{"formula": "LuBaO2I", "sg": "Cmcm", "xc": "r2SCAN+D3(BJ)", "electron effective mass [m_e]": 0.40}
{"formula": "ordered Rb0.5Li0.5Ta0.5Nb0.5O3", "sg": "R3m", "xc": "GGA-PBEsol", "electron effective mass [m_e]": 0.79}
{"formula": "RbLaSn2O6", "sg": "P4/mmm", "case": "-0.75% biaxial strain in the (100) plane", "xc": "GGA-PBEsol", "electron effective mass [m_e]": 0.21}
{"formula": "ordered Sc0.5In0.5N", "sg": "R-3m", "case": "+1.6% uniaxial strain along [0001], other dimensions held", "xc": "GGA-PBEsol", "electron effective mass [m_e]": 0.67}
{"formula": "PbMgGe2N4", "sg": "Cm", "case": "at 8 GPa", "xc": "rev-vdW-DF2", "electron effective mass [m_e]": 0.55}
{"formula": "Cs2TeSe2", "sg": "Cmc2_1", "case": "+1.6% uniaxial strain along [010], other dimensions held", "xc": "GLLB-SC", "electron effective mass [m_e]": 0.53}
{"formula": "GeSi2", "sg": "P-3m1", "case": "+2.4% uniaxial strain along [1-100]", "xc": "GFN1-xTB (tight binding)", "electron effective mass [m_e]": 0.31}
{"formula": "Zn3Be2Se2Te3", "sg": "R3m", "xc": "r²SCAN", "electron effective mass [m_e]": 0.17}
{"formula": "ordered GaAs0.75P0.25", "sg": "Cm", "case": "-3% biaxial strain in the (001) plane", "measured": "GaAs0.75P0.25 (alloy, F-43m): electron mass = 0.15 m_e (5.7e+18 carriers per cm³, 300 K, n-type, reflectivity and Faraday rotation)", "xc": "r2SCAN+D3(BJ)", "electron effective mass [m_e]": 0.16}
{"formula": "digold trioxide", "sg": "Fdd2", "case": "+2.4% uniaxial strain along [001], other dimensions held", "xc": "GGA-PBEsol", "electron effective mass [m_e]": 0.94}
{"formula": "W3S5Te", "case": "free-standing 2D crystal", "xc": "r2SCAN+rVV10", "electron effective mass [m_e]": 0.59}
{"formula": "thortveitite-type cadmium diarsenate", "xc": "GGA-PBE", "electron effective mass [m_e]": 0.26}
{"formula": "Ti2PbBaO6", "sg": "Pmm2", "case": "-3% biaxial strain in the (001) plane", "xc": "GGA-PBE", "remark": "doubtful", "electron effective mass [m_e]": 0.76}
{"formula": "cubic perovskite cesium lead tribromide", "case": "+1.5% biaxial strain in the (001) plane, other dimensions held", "xc": "LAK", "electron effective mass [m_e]": 0.26}
{"formula": "theta-Al2O3", "sg": "C2/m", "case": "+1.6% biaxial strain in the (001) plane", "xc": "DFT-LDA", "electron effective mass [m_e]": 0.37}
{"formula": "disilicon dinitride oxide", "sg": "Cmc2_1", "case": "+1.2% uniaxial strain along [100]", "xc": "GGA-PBE", "electron effective mass [m_e]": 0.47}
{"formula": "ordered Hf0.5Zr0.5O2", "sg": "Pc", "case": "+2% biaxial strain in the (100) plane, other dimensions held", "xc": "DFT-LDA", "electron effective mass [m_e]": 1.32}
{"formula": "lithium iodide", "sg": "P6_3mc", "xc": "GLLB-SC", "electron effective mass [m_e]": 0.36}
{"formula": "Hf2TiO6", "sg": "C222", "xc": "r²SCAN", "electron effective mass [m_e]": 1.46}
{"formula": "Ga2PAs", "sg": "Cm", "case": "-2% biaxial strain in the (100) plane", "xc": "DFT-LDA", "electron effective mass [m_e]": 0.35}
{"formula": "ordered In0.75Ga0.25Te", "sg": "I422", "case": "+4.5% biaxial strain in the (001) plane", "xc": "GGA-PBE", "remark": "doubtful: the gap is so narrow that the bands may be inverted", "electron effective mass [m_e]": 0.31}
{"formula": "Ga4N3Cl3", "case": "free-standing 2D crystal, +2% uniaxial strain along a shortest lattice vector, other dimensions held", "xc": "PBE+D3(BJ)", "electron effective mass [m_e]": 0.33}
{"formula": "K6SbPTe8", "sg": "Amm2", "xc": "r²SCAN", "electron effective mass [m_e]": 0.52}
{"formula": "InSc3YN5", "sg": "R3m", "xc": "r²SCAN", "electron effective mass [m_e]": 0.40}
{"formula": "Sn3CaBa2O9", "sg": "P4/mmm", "case": "on the lattice of Ba2CaTi3O9", "xc": "DFT-LDA", "electron effective mass [m_e]": 0.23}
{"formula": "Sn5MgO6", "sg": "P4mm", "xc": "DFT-LDA", "electron effective mass [m_e]": 0.39}
{"formula": "Zn2AsBr", "sg": "P2", "case": "+0.8% biaxial strain in the (001) plane", "xc": "PBE+D3(BJ)", "electron effective mass [m_e]": 0.09}
{"formula": "ordered In0.25Ga0.75S", "sg": "P3m1", "case": "on the lattice of InGa3Se4", "xc": "DFT-LDA", "electron effective mass [m_e]": 0.14}
{"formula": "Sr2ScNbO6", "sg": "P4/mmm", "xc": "GGA-PBEsol", "remark": "doubtful", "electron effective mass [m_e]": 0.42}
{"formula": "Zn7S6Se", "sg": "Imm2", "case": "-1% biaxial strain in the (001) plane", "xc": "GGA-PBEsol", "electron effective mass [m_e]": 0.16}
{"formula": "CuPt-ordered In0.5Ga0.5P", "case": "+1.5% uniaxial strain along [0001]", "measured": "In0.5Ga0.5P (partially ordered, R3m): electron mass = 0.08 m_e (film, from linear shift of interface free-electron to acceptor line in GaAs/In0.5Ga0.5P heterostructure, magneto-photoluminescence)", "xc": "GGA-PBEsol", "electron effective mass [m_e]": 0.07}
{"formula": "MoCuP2S6", "sg": "C2", "xc": "rev-vdW-DF2", "remark": "doubtful: the gap is so narrow that the bands may be inverted", "electron effective mass [m_e]": 0.95}